At the HSE06 with spin-orbit coupling level, SbTe₂Tl (R-3m, no. 166) shows a bandgap calculated using HSE06 with SOC of 0.00 eV, an E_inv (HSE06, negative for inverted bands) of -0.01 eV and a topological bandgap E_g,topo (HSE06) of 0.00 eV.